{"formula": "a-In-Zn-O (cation ratio In:Zn = 1:3)", "case": "Zn atom (with a share of the trapped electrons; neighbours O at 1.96, 2.01 and 2.01 Å; nearest metal Zn at 2.80 Å; 1.48 Å from the defect) at an O vacancy (charge 0; the missing O was bonded to 1 In and 3 Zn; nearest metals Zn at 1.5 Å, Zn at 1.5 Å, In at 2.1 Å, Zn at 2.5 Å and Zn at 3.0 Å)", "xc": "HSE06 ΔSCF on r2SCAN geometries", "remark": "not checked against measurements; a learned potential made the glass; it may ionize in a larger cell", "core-level Zn 2p binding-energy shift (relative to its element's mean in the defect-free film) [eV]": 0.02}
{"formula": "a-In-Zn-O (cation ratio In:Zn = 1:5)", "case": "Zn atom (with a share of the trapped electrons; neighbours O at 1.91, 1.96 and 2.37 Å; nearest metal Zn at 2.43 Å; 1.7 Å from the defect) at an O vacancy (charge 0; the missing O was bonded to 4 Zn; nearest metals Zn at 1.6 Å, Zn at 1.7 Å, Zn at 1.8 Å, Zn at 2.5 Å and In at 3.0 Å)", "xc": "HSE06 ΔSCF on r2SCAN geometries", "remark": "not checked against measurements; a learned potential made the glass; it may ionize in a larger cell", "core-level Zn 2p binding-energy shift (relative to its element's mean in the defect-free film) [eV]": 0.08}
{"formula": "a-In-Zn-O (cation ratio In:Zn = 1:2)", "case": "Zn atom (neighbours O at 1.93, 2.00 and 2.11 Å; H at 1.59 Å; nearest metal Zn at 2.68 Å; 1.59 Å from the defect) at interstitial H (charge -1; as H on metal; nearest metals Zn at 1.6 Å, Zn at 1.9 Å, In at 2.2 Å, Zn at 3.0 Å and In at 3.4 Å)", "xc": "r2SCAN ΔSCF", "remark": "not checked against measurements; a learned potential made the glass; usually not the lowest form at this charge; without the cell's charged background, about 0.2 eV higher per unit of positive charge", "core-level Zn 2p binding-energy shift (relative to its element's mean in the defect-free film) [eV]": 0.45}
{"formula": "amorphous InGaZnO4 (cooled at 3 K/ps)", "case": "Zn atom (with a share of the trapped electrons; neighbours O at 2.01, 2.07 and 2.07 Å; nearest metal Ga at 2.40 Å; 1.41 Å from the defect) at an O vacancy with one H 3.6 Å away (charge -1; as H on metal; the missing O was bonded to 2 In and 1 Zn; the metals nearest to the vacant site are Zn at 1.4 Å, Ga at 1.5 Å, In at 2.4 Å, Zn at 2.9 Å and Zn at 3.5 Å)", "xc": "r2SCAN ΔSCF", "remark": "not checked against measurements; a learned potential made the glass; metals trap two of the electrons, and in HSE06 such forms are almost never as stable as charge +1; without the cell's charged background, about 0.2 eV higher per unit of positive charge", "core-level Zn 2p binding-energy shift (relative to its element's mean in the defect-free film) [eV]": 0.07}